First-principles data

With r2SCAN, we obtain for Y2ScNbO7 (Cm) (-2.4% biaxial strain in the (010) plane) a calculated band gap of 4.59 eV.